Simulation summary

crystal  symmetry  case  method  remark  mobility of electrons in the photodiode [cm²/(V s)]  mobility of holes in the photodiode [cm²/(V s)]
Rb2Cd2Si2O7  P-31m  -  AMSET (on r2SCAN's bands)  -  48.5  3.5
Cu2ZrSe3  C2/m  wavelength: 940, thickness: 600, diameter: 5, bias: 1.2, gap: HSE06, bands: hse06, shift: -0.08  AMSET (on HSE06's bands)  with an input set by hand  53.5  104.2
InSb3S6  R3m  -  AMSET (on HSE06's bands)  -  112.1  26.6
SbO(AsO4)  P212121  -  AMSET (on r2SCAN's bands)  -  62.8  1.6
Zn3CrO6  P-1  -  AMSET (on r2SCAN's bands)  -  2.4  2.8
MgCd4TeS4  I-4  wavelength: 670, thickness: 2500, diameter: 30, bias: 5, gap: HSE06, bands: semilocal  AMSET (on r2SCAN's bands)  -  210.4  16.1
2H-LiNbSe2  -  -  AMSET (on r2SCAN's bands)  -  258.4  247.7
chalcopyrite MgSiAs2  -  -  AMSET (on HSE06's bands)  -  404.0  339.3
normal spinel MgAl2O4  -  -  AMSET (on r2SCAN's bands)  -  312.3  11.1
Hg3ZrSe2Cl6  P21/c  -  AMSET (on r2SCAN's bands)  -  3.6  1.1
Ag5Hg4P8Cl5  C2/m  -  AMSET (on HSE06's bands)  -  25.8  5.9
In2Sn3S7  P21/m  -  AMSET (on r2SCAN's bands)  -  20.1  15.6